DFT results

Calculations on Zn on Ga's site next to interstitial H in zinc-blende GaP (F-43m) (charge 0, atom: P with 1 Zn at 2.29 Å and 3 Ga at 2.34 to 2.35 Å, 2.3 Å from the defect) with r2SCAN yield a ground-state Bader charge of P of -0.81 e and a change in P Bader charge relative to the perfect crystal of -0.01 e.
With r2SCAN, we obtain for cleavage through a sheet of P on Mo sites in the (100) plane of Mo (Im-3m) (2.52 P per nm² or 1 per 4 primitive cells of the plane, neutral cell, cut between atomic planes 1.58 Å apart, with P in the crystal before cleaving) (remark: r2SCAN probably overstates the clean faces' magnetism) a q_Bader(P) of -1.00 e, a closest P-Mo contact of 2.717 Å and a length increase ΔL perpendicular to the sheet of -0.04 Å.